Simulation summary

Within PET-MAD-S 1.6 (machine-learned potential), tetragonal Cd4ZnS4Te (I-4m2, No. 119) is found to have a shear modulus (Hill average) of 17.70 GPa, a Young's modulus (Hill average) of 48.09 GPa, an elastic constant C11 of 86.95 GPa, an elastic constant C12 of 33.71 GPa, an elastic constant C13 of 50.00 GPa and an elastic constant C33 of 70.05 GPa.
Within SevenNet-l3i5 (machine-learned potential), cubic BeZn3Te4 (P-43m, No. 215) (+1.5% biaxial strain in the (111) plane, other dimensions held) is found to have an energy relative to the unstrained cell of 4.420 meV/atom and a mean in-plane stress, positive in tension of 1.629 GPa.
monoclinic HfTeSe (C2/m, No. 12) (-1.5% biaxial strain in the (100) plane) was studied in r2SCAN+D3(BJ), where its density of states within about 0.2 eV of the Fermi level equals 0.087 states/eV per atom, its energy relative to the unstrained cell equals 4.749 meV/atom and its mean in-plane stress, positive in tension equals -1.762 GPa.
tetragonal Sc2ZrIn (P4/mmm, No. 123) was studied in HSE06, where its energy of formation equals -0.30 eV/atom.
monoclinic GaSn (C2/m, No. 12) was studied in HSE06 (remark: doubtful: it relaxed to a cell whose proportions differ from the given one's by over 8%), where its calculated band gap equals 0.00 eV.
cubic AgBC4P4 (P-43m, No. 215) was studied in r2SCAN, where its highest zone-centre vibration of the computed cell equals 1505 cm⁻¹.
monoclinic AgCuN2 (C2/m, No. 12) was studied in PBEsol (remark: without LO-TO splitting), where its top optical phonon equals 574 cm-1.
Within r2SCAN+D3(BJ)-ATM+SOC, orthorhombic La2ZrTaGe2 (Immm, No. 71) is found to have a density of states within about 0.2 eV of the Fermi level of 0.930 states/eV per atom.